When Dy3Ni7B2 in P63/mmc is calculated with PBE, the formation energy is -0.51 eV/atom.

When Cu2CoSiS4 in I-42m (external pressure of 5 GPa) is calculated with HSE06, the largest spin moment on one atom is 2.388 μB.

When In2NSb in P3m1 is calculated with PBEsol (remark: doubtful), the density of states within about 0.4 eV of the Fermi level is 0.354 states/eV per atom.

When Mg2InAl3O8 in Cm (-0.8% biaxial strain in the (100) plane) is calculated with PET-OMAD-S+D3(BJ) (machine-learned potential), the volume is 10.2 Å³/atom.